Q: What does DFT-r2SCAN give for AlMn$_{2}$Ag$_{2}$S$_{6}$ (space group C2/m, no. 12)?
A: The occupation n_4d per Ag atom is 9.8, the normalized first moment of the occupied Ag 4d projected density of states about E$_{F}$ is -3.68 eV, the occupation n_3d per Mn atom is 5.2, the normalized first moment of the occupied Mn 3d projected density of states about E$_{F}$ is -3.59 eV, the occupation n_3p per Al atom is 1.7 and the occupation n_3p per S atom is 4.8.